DFT results

r2SCAN + T-matrix and Boltzmann transport predicts that the point defect Ga_Al in corundum (aluminium oxide) (neutral, 1e20 defects/cm³, averaged over directions) (remark: this method missed its lab check) has a phonon thermal conductivity at 200 K of 59.1 W/m·K, a phonon thermal conductivity at 400 K of 24.2 W/m·K and a phonon thermal conductivity at 600 K of 15.9 W/m·K.

rev-vdW-DF2 predicts that the decomposition of surface-bound RuOF to surface-bound RuF and O on Ru(0001) already carrying 3.9 O adatoms per nm² (1.02 nm² cell) (remark: this method puts whole depositions too far uphill) has a reaction energy with each species adsorbed separately of -0.23 eV.

LAK + Landauer transport predicts that the Σ29 (423)[11-2] symmetric tilt grain boundary in L12 Al3Sc (remark: the same calculation in r2SCAN missed its lab check on pure metals' clean boundaries) has a Sharvin-corrected specific resistance of 2.00 fΩ m², a ⟨R⟩, average electron reflection probability of 52.7 % and a specific Landauer conductance (per unit area) of 0.2640 ×10¹⁵ S/m².

rev-vdW-DF2 gives the band of the Si-H stretch of SiH3 bonded to O (the lower in wavenumber of 2 such; one mode per cell) at the reacting site before the step O-SiH3* + H2O → O-SiH2(OH)* + H2 (earlier: SiH3(NiPr2) binds at O-H and loses NiPr2 as HNiPr2) on α-cristobalite SiO2(101) surface with 4.9 single silanol groups per nm² (1.6 nm² cell) a bond length averaged over the stretching bonds of 1.497 Å.

r2SCAN+rVV10 gives InCp adsorbed on hydroxylated β-Ga2O3(010), with 5.8 terminal OH and 5.8 bridging OH per nm² (coverage 0.73 per nm², intact) (remark: not checked against measurements) a binding energy to the surface (negative if bound) of -0.79 eV.

transition-state theory on HSE06-D3(BJ)//r2SCAN+rVV10 gives the reaction PH3(g) + CH3* → PH2* + CH4(g) (exchange with a surface group; the molecule's H atom bonds to the surface group's C atom, and the rest of the molecule stays on the surface) at a surface Ga atom on otherwise clean GaP(001) with the (2×4) mixed-dimer reconstruction (a neighbouring P bears H, 2.36 nm² cell) (remark: not checked against measurements) a log10 of the gas-surface reaction rate in s⁻¹ per free site at a reactant gas pressure of 1 Torr and 400 °C of -6.5, a log10 of the gas-surface reaction rate in s⁻¹ per free site at a reactant gas pressure of 1 Torr and 550 °C of -4.9, a log10 of the gas-surface reaction rate in s⁻¹ per free site at a reactant gas pressure of 1 Torr and 700 °C of -3.8, a log10 k (s⁻¹) for barrier crossing from the adsorbed state, 400 °C of -1.9, a log10 k (s⁻¹) for barrier crossing from the adsorbed state, 550 °C of 0.5 and a log10 k (s⁻¹) for barrier crossing from the adsorbed state, 700 °C of 2.2.

PBEsol on r2SCAN geometries predicts that Ni impurity in Mo (molybdenum) [Im-3m, no. 229] (remark: the same calculation in r2SCAN missed its lab check on differences between solutes) has an activation energy for vacancy-mediated diffusion at equilibrium, referenced to the most stable site of 3.81 eV.

LDA on r2SCAN+rVV10 geometries predicts that a free-standing (11-20) film of 8 cation layers cut from wurtzite (P63mc) ZnO (bare) (remark: not checked against measurements) has a γ_surf (mean of both faces) of 1.22 J/m2, a relative energy (bulk P63mc wurtzite taken as zero) of 277.0 meV per cation and an unsigned vacuum potential jump ΔV_vac between opposite faces of 0.01 eV.

scalar-relativistic MP2 gives an isolated neutral Li–In atom pair (lowest electronic state found, classical scattering by the repulsive part of the potential, by centre-of-mass energy) (remark: not checked against measurements) a MTCS at 100 eV of 2.17 Å², a MTCS at 300 eV of 1.12 Å², a MTCS at 1000 eV of 0.472 Å² and a MTCS at 3000 eV of 0.189 Å².

DD-RSH-CAM predicts that the point defect Cd_Si in 4H-silicon carbide (on the 2b site with 4 C neighbours at a mean 1.89 Å) has a shortest Cd–C bond length, q = +1 of 2.18 Å, a Cd off-site displacement, q = +1 of 0.01 Å, a shortest Cd–C bond length, q = 0 of 2.11 Å, a Cd off-site displacement, q = 0 of 0.04 Å, a shortest Cd–C bond length, q = -1 of 2.14 Å and a Cd off-site displacement, q = -1 of 0.04 Å.

DFT (PBEsol) predicts that wurtzite-structure GaN containing 16.7 at.% magnesium and 16.7 at.% hafnium relative to total cations ((0001) film at +2% biaxial strain, one quasi-random Ga32Mg8Hf8N48 cell) (remark: not checked against measurements) has a static dielectric constant perpendicular to c at fixed strain of 11.35 and a clamped static relative permittivity along the c axis of 14.56.

r2SCAN with semicore states gives a Ga atom (bonded to 4 O at 1.81 to 1.88 Å) in amorphous mixed oxide of indium, gallium and zinc in the atomic proportions 2:2:1 (defect-free, quenched sample 5) (remark: such values missed their lab check; a learned potential made the glass) a ⁷¹Ga QCC (C_Q) of -18.0 MHz.

RPBE at r2SCAN's lattice gives the P_Si–Al_Si center in zircon-type hafnium orthosilicate (charge 0, Cs symmetry) an average P–O bond length over 4 bonds to the defect P of 1.549 Å.

HSE06 on r2SCAN geometries predicts that an H atom (neighbours Zn at 1.73 Å (which has 3 O), In at 1.87 Å (3 O); nearest O at 2.65 and 2.69 Å) at an O vacancy holding one H (charge +1; as H on metal; the missing O was bonded to 2 In and 1 Ga; nearest metals Ga at 1.9 Å, In at 2.4 Å, In at 2.9 Å, Zn at 3.3 Å and Zn at 4.0 Å) in amorphous InGaZnO4 of low density (4.75 g/cm³) (remark: such values missed their lab check, which had only other elements; a learned potential made the glass) has a ²H quadrupole coupling constant C_Q of 0.052 MHz and a quadrupolar asymmetry of 0.55.

HISS gives a V_O–La complex (2 La in place of 2 Hf adjacent to the vacancy) near the HfO2/In2O3 interface (both amorphous) (5.4 Å into the amorphous HfO2 from interface 1) (remark: one site in one model; a metastable level in HSE06; the same calculation in HSE06 missed its lab check) a +2/+1 trap level above the valence band edge of amorphous In2O3 of 2.41 eV and a +1/0 trap level above the valence band edge of amorphous In2O3 of 0.76 eV.

r2SCAN meta-GGA predicts that Ni migration by the vacancy mechanism in CoSi2 [Fm-3m] (on Co's site, paired with a vacancy of Co) has a QB(Ni, TS) from Bader charge analysis of -1.07 e, a magnetic moment of Ni at the transition state of 0.0 μ_B, a V_rel (saddle point) of 3.5 Å3 and a minimum Ni-Si distance at the transition state of 2.29 Å.

RPBE ΔSCF on r2SCAN+rVV10 geometries predicts that a Ru atom (in O3Ru; bonded to 3 O, and to N of the surface) of the adsorbed product of the step RuO4 → RuO3* + O* on bare TiN (100) substrate (coverage 0.86 per nm²) (remark: not checked against measurements; may be in another magnetic state; the product may have lower forms; less sure for a transition metal in a compound) has a work-function-corrected Ru 3d5/2 binding energy shift vs. Ru with 4 bonded O neighbours in RuO4 vapour (Φ of the adsorbate-free surface added) of -12.44 eV.

HSE06 on r2SCAN geometries predicts that Ru interstitial in a-Si3N4 (charge -1, Fermi level at mid-gap, mean over cells' lowest sites) (remark: not checked against measurements; a learned potential made the glass; the guest binds to a flaw of the glass in some cells) has a solution energy relative to an isolated Ru atom of -3.17 eV.

a collision-limit estimate on ωB97M-V//PBE0-D3(BJ) predicts that the gas-phase reaction BH2(SiH3) → BH2 + SiH3 (remark: not checked against measurements) has a log10 of the upper limit to the high-pressure-limit rate constant (s⁻¹) at 200 °C of -23.0, a log10 of the upper limit to the high-pressure-limit rate constant (s⁻¹) at 300 °C of -15.9 and a log10 of the upper limit to the high-pressure-limit rate constant (s⁻¹) at 400 °C of -11.0.

DD-r2SCAN predicts that interstitial Fe in beta-Si3N4 [P63/m] (net spin 2 μB at charge -2 and 1 μB at charge -3) (remark: the same atoms are lower as another defect; may be a broken-symmetry spin state) has a configuration coordinate displacement ΔQ for the -2/-3 transition of 2.68 amu^½ Å and a maximum displacement of any atom between the q = -2 and q = -3 geometries of 0.26 Å.

DFT (PBEsol) predicts that polar orthorhombic (Pca21) ZrO2 with Al on 6.25% of the cation sites, Ga on 6.25% of the cation sites and compensating vacancies on 3.12% of the O sites (stress-free, one quasi-random Zr28Al2Ga2O62 cell) (remark: not checked against measurements; the polar phase is strongly distorted) has a B_VRH of 181 GPa and a shear modulus (Voigt–Reuss–Hill average) of 70 GPa.

r2SCAN-D4//ωB97X-D3(BJ) predicts that dissociative ionization of gas-phase RuF(CO)2 by electron impact to give Ru(CO)2⁺ + F + 2e⁻ (remark: not checked against measurements) has an Eth (thermochemical, 0 K) of 12.60 eV.

HSE06 on r2SCAN geometries predicts that an O atom (bonded to 2 In and 1 Ga at 1.80 to 2.19 Å) in a-In-Ga-O (cation ratio In:Ga = 2:1) (defect-free, quenched sample 1) (remark: such values missed their lab check; a learned potential made the glass) has a ¹⁷O C_Q of 5.32 MHz.

rev-vdW-DF2 gives the reaction H2O* + Cl* → HCl* + OH* on Mo/Si-terminated tetragonal MoSi2(110) an O-H bond length in the transition state (breaking bond) of 3.42 Å, a H-Cl bond length in the transition state (forming bond) of 1.30 Å, a magnitude of the imaginary frequency at the transition state in the rigid-slab approximation of 137 cm⁻¹, a q_Bader(ads) at the TS of -0.80 e and a ZPE correction to Ea,fwd of -0.09 eV.